First-principles data

r²SCAN+rVV10 run on glassy Hf₁₂.₂Ta₁₀.₂Al₈.₃Zr₂.₃O₆₇ (remark: a learned potential made the glass; this method failed its lab check; its conductivities tend to be low) finished: harmonic (Allen-Feldman) thermal conductivity at 100 K = 0.373 W/m-K, harmonic (Allen-Feldman) thermal conductivity at 150 K = 0.519 W/m-K, harmonic (Allen-Feldman) thermal conductivity at 200 K = 0.630 W/m-K, harmonic (Allen-Feldman) thermal conductivity at 250 K = 0.713 W/m-K, harmonic (Allen-Feldman) thermal conductivity at 400 K = 0.855 W/m-K, harmonic (Allen-Feldman) thermal conductivity at 500 K = 0.901 W/m-K
r²SCAN+rVV10 run on glassy germanium-silicon-antimony-selenium (29 at.% Ge, 13 at.% Si, 19 at.% Sb and 39 at.% Se) (remark: a learned potential made the glass; this method failed its lab check; its conductivities tend to be low) finished: harmonic (Allen-Feldman) thermal conductivity at 100 K = 0.149 W/m-K, harmonic (Allen-Feldman) thermal conductivity at 150 K = 0.158 W/m-K, harmonic (Allen-Feldman) thermal conductivity at 200 K = 0.162 W/m-K, harmonic (Allen-Feldman) thermal conductivity at 250 K = 0.164 W/m-K, harmonic (Allen-Feldman) thermal conductivity at 400 K = 0.166 W/m-K, harmonic (Allen-Feldman) thermal conductivity at 500 K = 0.167 W/m-K
r²SCAN+rVV10 run on glassy Al₃₃.₆Si₁₀O₂₈.₂N₂₈.₂ (remark: a learned potential made the glass; this method failed its lab check; its conductivities tend to be low) finished: harmonic (Allen-Feldman) thermal conductivity at 600 K = 1.82 W/m-K
r²SCAN+rVV10 run on amorphous Si53Al47 oxynitride with 39% N (remark: a learned potential made the glass) finished: high-frequency relative permittivity (ε∞) = 3.18, ε(0) = 7.85